Computed values

* rhombohedral LaAlO$_3$ (R$\bar{3}$c, no. 167), Al-site vacancy next to a Mg-on-Al substitution (V$_{\mathrm{Al}}$–Mg$_{\mathrm{Al}}$), charge -2, atom: Mg with 5 O at 1.94 to 1.99 Å, part of the defect: PBEsol ΔSCF on r2SCAN geometries (remark: such values missed their lab check, which had only other elements; the frozen core may make Mg's shifts 10 to 20% too large) core-level Mg 2p binding-energy shift (relative to Mg on Al's site at charge -1) 0.55 eV